Within LDA, Ag2AlGaO4 (space group R-3m) (2 + 2 superlattice) (remark: doubtful: it includes the strain energy of another functional's geometry) is found to have a ΔE$_{f}$ of -1.98 eV per atom.
Within SevenNet-l3i5 (machine-learned potential), ErPS$_{4}$ (space group I4$_{1}$/amd, tetragonal) is found to have a ΔE$_{f}$ of -0.92 eV per atom.
MoWBC2 (space group Imm2) (3 + 3 superlattice) was studied in GGA-PBEsol, where its ΔE$_{f}$ equals 0.27 eV per atom.
Within GGA-PBEsol, Ta3Ag (space group P4/mmm) is found to have a ΔE$_{f}$ of 0.19 eV per atom.
Within MACE-MPA-0 (machine-learned potential), LaNbO4 (space group Cmc21) is found to have a ΔE$_{f}$ of -3.24 eV per atom.
AgCuAuInBi$_{2}$ (space group Pmm2, orthorhombic) (1 + 1 superlattice) was studied in GGA-PBEsol, where its ΔE$_{f}$ equals 0.04 eV per atom.
Fe2CoNi (space group Pmmm) was studied in GGA-PBEsol, where its ΔE$_{f}$ equals 0.00 eV per atom.
Within r²SCAN, WB2 (space group R-3m) is found to have a ΔE$_{f}$ of -0.33 eV per atom.
Er$_{2}$B$_{3}$C$_{2}$ (space group Cmmm, orthorhombic) was studied in SevenNet-0 (machine-learned potential), where its ΔE$_{f}$ equals -0.60 eV per atom.
Pt$_{2}$Rh$_{2}$CuAl$_{3}$ (space group Pmm2, orthorhombic) (2 + 2 superlattice) was studied in GGA-PBEsol, where its ΔE$_{f}$ equals -0.83 eV per atom.
Within OFR2, Pd$_{2}$Pt$_{2}$SiGe (space group P3m1, trigonal) (2 + 2 superlattice) (remark: doubtful: it includes the strain energy of another functional's geometry) is found to have a ΔE$_{f}$ of -0.56 eV per atom.
SrLaRh (space group Cmcm, orthorhombic) was studied in GGA-PBEsol, where its ΔE$_{f}$ equals -0.42 eV per atom.
Within MACE-MPA-0+D3(BJ) (machine-learned potential), CuAgO$_{3}$ (space group C2, monoclinic) (1 + 1 superlattice) is found to have a ΔE$_{f}$ of -0.31 eV per atom.
Within GGA-PBEsol, Ti$_{3}$Ge (space group Cmcm, orthorhombic) is found to have a ΔE$_{f}$ of -0.48 eV per atom.
Within RPA@r2SCAN, OsRuN$_{4}$ (space group P2/m, monoclinic) (1 + 1 superlattice) is found to have a ΔE$_{f}$ of 0.54 eV per atom.
Within r²SCAN, Ir2SnGe (space group P-6m2) (1 + 1 superlattice) is found to have a ΔE$_{f}$ of -0.24 eV per atom.
W$_{8}$CoNi (space group P4/n, tetragonal) (2 + 2 superlattice) was studied in PET-OMat-S (machine-learned potential), where its ΔE$_{f}$ equals 0.20 eV per atom.
Within PET-OMAD-S (machine-learned potential), MgCdTeSe (space group P4/mmm, tetragonal) (1 + 1 superlattice) is found to have a ΔE$_{f}$ of -0.65 eV per atom.
Within HSE, YGaCO (space group P6$_{3}$mc, hexagonal) is found to have a ΔE$_{f}$ of -1.48 eV per atom.
Ni$_{2}$AlSiGe$_{2}$ (space group P1, triclinic) was studied in GGA-PBEsol, where its ΔE$_{f}$ equals -0.40 eV per atom.
Zn2Cd2SSeTe2 (space group P-4) (2 + 2 superlattice) was studied in r²SCAN, where its ΔE$_{f}$ equals -0.67 eV per atom.
MgAl2Se4 (space group P-42m) was studied in GGA-PBEsol, where its ΔE$_{f}$ equals -0.93 eV per atom.
BaMgCoGa$_{2}$ (space group P4/mmm, tetragonal) was studied in r²SCAN, where its ΔE$_{f}$ equals -0.25 eV per atom.
Within MS2, WPtAl (space group P4/nmm, tetragonal) (remark: doubtful: it includes the strain energy of another functional's geometry) is found to have a ΔE$_{f}$ of -0.33 eV per atom.